DFT results

Crystal & Symmetry & Case & Theory & Remark & Result \\
\hline
C & Fd-3m & interstitial H, in its lowest form at each charge & DFT-HSE06 & - & relaxation volume (charge +1, Fermi level at the valence band top) 3.5 Å³; relaxation volume (charge +1, Fermi level at the conduction band bottom) 4.3 Å³; slope of the formation energy with tensile biaxial strain in the (001) plane (charge +1, Fermi level at the valence band top, minimum over orientations) -179 meV/%; slope of the formation energy with tensile biaxial strain in the (001) plane (charge +1, Fermi level at the valence band top, maximum over orientations) -178 meV/%; slope of the formation energy with tensile strain under uniaxial stress along [110] (charge +1, Fermi level at the valence band top, minimum over orientations) -135 meV/%; slope of the formation energy with tensile strain under uniaxial stress along [110] (charge +1, Fermi level at the valence band top, maximum over orientations) -42 meV/% \\
monoclinic HfO2 & P21/c & Si on Hf's site next to interstitial O, in its lowest form at each charge & DD-r2SCAN & not checked against measurements & relaxation volume (charge +1, Fermi level at the valence band top) 0.0 Å³; relaxation volume (charge +1, Fermi level at the conduction band bottom) 1.3 Å³ \\
wurtzite ZnO & P63mc & Li on Zn's site next to a vacancy of Zn, in its lowest form at each charge & DFT-r2SCAN & the pair may not be bound; not checked against measurements & relaxation volume (charge -3, Fermi level at the valence band top) -1.6 Å³; relaxation volume (charge -3, Fermi level at the conduction band bottom) -6.5 Å³; slope of the formation energy with tensile biaxial strain in the (001) plane (charge -3, Fermi level at the valence band top) 1 meV/%; slope of the formation energy with tensile strain under uniaxial stress along [100] (charge -3, Fermi level at the valence band top) 0 meV/% \\
cubic Al & Fm-3m & substitutional In solute on the Al site at a coherent (111) twin boundary & r2SCAN (VASP) & - & relaxation volume (far from the fault) 9.6 Å³ \\